First-principles data

Crystal, Space group, System, Functional, Nearest-neighbor distance averaged over all atoms [Å], Geometric slab thickness excluding atomic radii [Å], Shortest nearest-neighbor distance [Å]
bronze-phase TiO2, -, "(100) facet, 5.9 Å slab", PBE, 1.854, 4.109, 1.804
MgZnO2, No. 160, "(11-20) facet, 4.9 Å slab", PBE, 1.905, 3.273, 1.864